Compound & Symmetry & Method & Energy by which the lowest altermagnetic ordering is favored over its best non-AM competitor [meV per magnetic atom] \\
\hline
Nb2MnNiCa2Sr2O12 & Cc & DFT (r2SCAN) & -1.9 \\
ScMo(BO3)2 & C2/c & DFT (r2SCAN) & -0.6 \\
NiTeO4 & I41md & r2SCAN+U & -3.9 \\
RuGdO4 & Pc & DFT (r2SCAN) & -1.6 \\
Ni2CuO4 & C2/c & r2SCAN+U & -0.4 \\
Cu2NiMn2 & P42/m & DFT (r2SCAN) & -12.7 \\
VMnSrO5 & C2/c & r2SCAN+U & -1.9 \\
RuVO4 & I41md & r2SCAN+U & -7.1 \\
rutile MoO2 & P42/mnm & r2SCAN+U & -179.0 \\
rutile VO2 & P42/mnm & r2SCAN+U & -25.7 \\
MoBr2 & P21/c & r2SCAN+U+rVV10 & -25.5 \\
V2TiO6 & Fdd2 & r2SCAN+U & -21.5 \\